Computed values

## gaseous HfH(vinyl)3, name: hydridotrivinylhafnium
binary-encounter-Bethe (BEB) theory on Hartree-Fock orbitals with an ωB97M-V threshold results
remark: not checked against measurements; Hartree-Fock's electronic state may differ from DFT's
peak total electron-impact ionisation cross-section: 19.3 Å²
electron impact energy at maximum σ_ion: 70 eV

## gaseous WCp2H2, name: bis(cyclopentadienyl)dihydridotungsten
binary-encounter-Bethe (BEB) theory on Hartree-Fock orbitals with an ωB97M-V threshold results
remark: not checked against measurements; Hartree-Fock's electronic state may differ from DFT's
peak total electron-impact ionisation cross-section: 28.6 Å²
electron impact energy at maximum σ_ion: 70 eV

## alpha-quartz SiO2, Sn_{Si}-H_{i} complex, 0 charge state, S = 1/2, symmetry close to C1
HSE06 results
total hydrogen spin population: 0.00 electrons
total oxygen spin population: 0.50 electrons
total silicon spin population: 0.01 electrons
total tin spin population: 0.49 electrons

## the gas-phase dissociation Nb(NtBu)H⁺ → Nb(NtBu) + H⁺
ωB97M-V//ωB97X-D3(BJ) results
remark: not checked against measurements
energy of dissociation at 0 K: 9.83 eV